First-principles data

reaction Ru(C2H5)Cp(CO)2* → Ru(C2H5)(CO)2* + (Cp)* on Ru(0001) precovered with 7.5 NH per nm², supercell area of 1.59 nm²; harmonic transition-state theory on RPBE//rev-vdW-DF2 (remark: may be too fast, as any rise to the separated fragments isn't counted; the reactant is unbound in this method, so this means little); log10 k_f(200 °C) in s⁻¹ 4.3; log10 k_f(300 °C) in s⁻¹ 6.2; log10 k_f(400 °C) in s⁻¹ 7.5
the reaction CH2C(O)CHC(C)O* → CH2C(O)CC(C)O* + H* on Mo(321); harmonic transition-state theory on r2SCAN+rVV10//rev-vdW-DF2 (remark: the same calculation in rev-vdW-DF2 missed its lab check on barriers); log10 k_f(200 °C) in s⁻¹ 3.1; log10 k_f(300 °C) in s⁻¹ 4.9; log10 k_f(400 °C) in s⁻¹ 6.1; log10 k_b (s⁻¹ per site, unit coverages) at 300 °C 2.7
the reaction CH3CHOH* → CH3COH* + H* on Rh(111); harmonic transition-state theory on r2SCAN+rVV10//rev-vdW-DF2 (remark: the same calculation in rev-vdW-DF2 missed its lab check on barriers; the slab's lower magnetic state isn't used); log10 k_f(200 °C) in s⁻¹ 10.7; log10 k_f(300 °C) in s⁻¹ 11.1; log10 k_f(400 °C) in s⁻¹ 11.4; log10 k_b (s⁻¹ per site, unit coverages) at 300 °C 5.8
the reaction CH2CHCHCHO* + O* → CH2CHCHCO* + OH* on Ir(211); harmonic transition-state theory on rev-vdW-DF2 (remark: this method missed its lab check on barriers; a much lower path may exist); log10 of the forward rate constant in s⁻¹ at 200 °C, per site at unit coverages -10.6; log10 of the forward rate constant in s⁻¹ at 300 °C, per site at unit coverages -6.5; log10 of the forward rate constant in s⁻¹ at 400 °C, per site at unit coverages -3.6; log10 k_b (s⁻¹ per site, unit coverages) at 300 °C -4.8
the reaction Al(C2H5)Cl* → AlCl* + C2H5* on Al/Ni-terminated NiAl(110); harmonic transition-state theory on r2SCAN+rVV10//rev-vdW-DF2 (remark: the same calculation in rev-vdW-DF2 missed its lab check on barriers); log10 k_f(200 °C) in s⁻¹ 5.3; log10 k_f(300 °C) in s⁻¹ 6.5; log10 k_f(400 °C) in s⁻¹ 7.3; log10 k_b (s⁻¹ per site, unit coverages) at 300 °C 11.7